Computed values

According to r2SCAN meta-GGA, the tetragonal polymorph of Hf0.5Zr0.5O2 (P42/nmc) with silicon replacing 6.25% of the host cations (polar-phase (111) in-plane lattice, ε∥ = -3%, this phase in its lowest-energy epitaxial orientation, single quasirandom Hf15Zr15Si2O64 supercell) (remark: not checked against measurements; the tetragonal cell is distorted, and is tetragonal only on average) has a minimum pseudocubic lattice parameter of 5.056 Å, a pseudocubic lattice parameter bpc, with apc ≤ bpc ≤ cpc of 5.111 Å and a longest pseudocubic lattice parameter of 5.249 Å.
According to r2SCAN meta-GGA, Ba-doped antipolar orthorhombic Pbca HfO2 with 3.12% Ba on the cation sites and 1.56% charge-compensating O vacancies on the O sites (polar-phase (111) in-plane lattice, ε∥ = +1%, this phase in its lowest-energy epitaxial orientation, single quasirandom Hf31BaO63 supercell) (remark: not checked against measurements) has a minimum pseudocubic lattice parameter of 5.050 Å, a pseudocubic lattice parameter bpc, with apc ≤ bpc ≤ cpc of 5.112 Å and a longest pseudocubic lattice parameter of 5.282 Å.
At the DFT-LDA level, tetragonal (P42/nmc) ZrO2 with Al on 6.25% of the cation sites and Ta on 6.25% of the cation sites (stress-free, one quasi-random Zr28Al2Ta2O64 cell) (remark: not checked against measurements) shows a minimum pseudocubic lattice parameter of 5.006 Å, a pseudocubic lattice parameter bpc, with apc ≤ bpc ≤ cpc of 5.014 Å and a longest pseudocubic lattice parameter of 5.131 Å.
According to DFT (PBEsol), monoclinic (P21/c) ZrO2 with Ba on 6.25% of the cation sites and compensating vacancies on 3.12% of the O sites (clamped to the polar phase's (111) plane at 0% biaxial strain, in its own lowest orientation, one quasi-random Zr30Ba2O62 cell) (remark: not checked against measurements; the monoclinic phase is strongly distorted) has a minimum pseudocubic lattice parameter of 4.941 Å, a pseudocubic lattice parameter bpc, with apc ≤ bpc ≤ cpc of 5.120 Å and a longest pseudocubic lattice parameter of 5.311 Å.
At the DFT-LDA level, tetragonal P42/nmc Hf0.5Zr0.5O2 with Be substituting 3.12% of the cation sites and charge-compensating vacancies on 1.56% of the O sites (no applied stress, one SQS realization with cell contents Zr16Hf15BeO63) (remark: not checked against measurements) shows a minimum pseudocubic lattice parameter of 5.018 Å, a pseudocubic lattice parameter bpc, with apc ≤ bpc ≤ cpc of 5.018 Å and a longest pseudocubic lattice parameter of 5.103 Å.
At the DFT (PBEsol) level, Sb-doped antipolar orthorhombic Pbca Hf0.5Zr0.5O2 with 12.5% Sb on the cation sites and 3.12% charge-compensating O vacancies on the O sites (no applied stress, one SQS realization with cell contents Hf14Zr14Sb4O62) (remark: not checked against measurements) shows a minimum pseudocubic lattice parameter of 5.061 Å, a pseudocubic lattice parameter bpc, with apc ≤ bpc ≤ cpc of 5.113 Å and a longest pseudocubic lattice parameter of 5.245 Å.
According to r²SCAN+rVV10, Ca-doped monoclinic ZrO2 (P21/c) with Ca on 3.12% of cation sites and charge-compensating vacancies on 1.56% of O sites (polar-phase (111) in-plane lattice, ε∥ = +2%, this phase in its lowest-energy epitaxial orientation, single quasirandom Zr31CaO63 supercell) (remark: not checked against measurements) has a minimum pseudocubic lattice parameter of 4.984 Å, a pseudocubic lattice parameter bpc, with apc ≤ bpc ≤ cpc of 5.143 Å and a longest pseudocubic lattice parameter of 5.347 Å.
According to r2SCAN meta-GGA, tetragonal P42/nmc HfO2 with Dy substituting 6.25% of the cation sites and charge-compensating vacancies on 1.56% of the O sites (no applied stress, one SQS realization with cell contents Hf30Dy2O63) (remark: not checked against measurements; the tetragonal cell has distorted in this method) has a minimum pseudocubic lattice parameter of 5.095 Å, a pseudocubic lattice parameter bpc, with apc ≤ bpc ≤ cpc of 5.101 Å and a longest pseudocubic lattice parameter of 5.208 Å.